SCAN gives Ge4TeSe3 (#160) (remark: doubtful: it includes the strain energy of another functional's geometry) an E_mix (ref. GeTe and GeSe, both R3m) of 15.22 meV per atom.